Simulation summary

formula; symmetry; system; method; remark; result
Ga2In6P3As5; P1; neutral vacant In site (site 5 of 6), 32-atom supercell, referenced to the pure elements; r2SCAN+D4; doubtful: it includes the strain energy of another functional's geometry; defect formation energy 4.23 eV
Ga3AgBa; I4mm; neutral Ga antisite on the Ag site, cell size N_atoms = 25; LDA; -; average DOS within approximately ±0.4 eV of the Fermi level 0.418 states/eV per atom
Al6NiRh5; Immm; -; PBEsol; -; "cell length a 4.194 angstrom; lattice parameter b 5.881 angstrom; lattice parameter c 12.60 angstrom; D_calc 7.857 g/cm^3; ⟨d_NN⟩ 2.545 angstrom; average bond length from Rh to its 8 closest atoms 2.567 angstrom"
2H-SiC; P6_3mc; Ir-for-Si substitution, dopant: Ir, 4.17%; r2SCAN; -; "total spin moment m_s of the cell 1 Bohr magnetons; maximum local spin moment 0.275 Bohr magnetons"
HfCrCN; P3m1; neutral vacant Cr site (site 3 of 3), 48-atom supercell, referenced to the pure elements; MS-PBEl; doubtful: it includes the strain energy of another functional's geometry; defect formation energy 3.99 eV
Heusler Pd2MgSb; -; (110) face, slab thickness = 9.1 Å; HSE03+SOC; doubtful; average DOS within approximately ±0.2 eV of the Fermi level 0.276 states/eV per atom
GaSF; Pnnm; ultrathin sheet, 2-layer; HISS; -; "theoretical minimum direct band gap 5.514 eV; hole effective mass (harmonic mean over directions) 0.530 m_0"
In2Ag2SSe3; C2; -; HSE06; -; "theoretical largest E_g near the Fermi energy 1.111 eV; theoretical energy of the lowest unoccupied state relative to the highest occupied state 1.111 eV"
Co2Al5; P63/mmc; Mn substituting for Co (6-fold site), 1 in 8; vdW-DF-C09; -; "average DOS within approximately ±0.4 eV of the Fermi level 0.398 states/eV per atom; degree of spin polarisation around E_F -8.20 %; total spin moment m_s of the cell 1.14 Bohr magnetons; maximum local spin moment 0.880 Bohr magnetons"
CoZr3Si2; Pnma; -; HSE06; -; theoretical energy gap 0.00 eV
Ag3ZrSc4; P4/mmm; neutral vacant Zr site, cell size N_atoms = 32; HSEsol; -; average DOS within approximately ±0.4 eV of the Fermi level 0.791 states/eV per atom
Pt3Sn2S2Se8; P3m1; Br-for-S substitution (next to 3 Pt), substituted fraction x = 1/6; r2SCAN+D3(BJ); -; energy of substitution 0.57 eV
CuPdSrGe2; I-4m2; (100) face, slab thickness = 8.6 Å; HSE12; -; theoretical energy gap 0.00 eV
M-type TaGdO4; -; K-for-Ta substitution, substituted fraction x = 1/8; DD-r2SCANH; -; "theoretical largest E_g near the Fermi energy 3.296 eV; theoretical energy of the lowest unoccupied state relative to the highest occupied state 2.914 eV; total spin moment m_s of the cell 52 Bohr magnetons; maximum local spin moment 6.953 Bohr magnetons"
YTaAl; P4/nmm; neutral Al vacancy, 24-atom cell, from the pure elements; HSE06; doubtful: it includes the strain energy of another functional's geometry; defect formation energy 2.75 eV
CuUBa2O6; I4/m; H-for-O substitution (4-fold site), substituted fraction x = 1/18; PBEsol; -; "cell length a 5.721 angstrom; lattice parameter c 8.941 angstrom; doped-site bond distance d_avg, averaged over the 2 nearest neighbours 2.000 angstrom; ΔV/V (per-atom volumes) 0.590 %"
SbTeBr; C2/m; neutral Te antisite on the Br site, cell size N_atoms = 36; r2SCAN+D3(BJ); -; "mean radial displacement of the defect's first coordination shell (positive outward) -0.131 angstrom; largest atomic shift in the host crystal 0.160 angstrom"
In2Rh3Mg; P4/mmm; -; PET-MAD-S 1.6 (machine-learned potential); -; heat of formation -0.55 eV per atom
HfSe3; P2_1/m; ultrathin sheet, 3-layer; HSE06+D3; -; electron affinity (EA) 4.73 eV
Sn4Au4Cu3In; C2/m; (100) face, slab thickness = 19.9 Å; HSE06; -; work function Φ 4.53 eV
CdAt3; C2; Te-for-At substitution (site 1 of 4), substituted fraction x = 1/24; PBEsol; -; "total spin moment m_s of the cell 1 Bohr magnetons; maximum local spin moment 0.385 Bohr magnetons"
Mg2La; P63/mmc; Al substituting for Mg (site 1 of 2), 1 in 24; HSE06; -; energy of substitution -0.45 eV
Ba2PI; R-3m; (11-20) face, slab thickness = 7.0 Å; HSE06; -; electron affinity (EA) 1.96 eV
Ca4AuAg2; R-3m; neutral Ag vacancy, 28-atom cell, from the pure elements; PET-OMat-S (machine-learned potential); -; defect formation energy 0.97 eV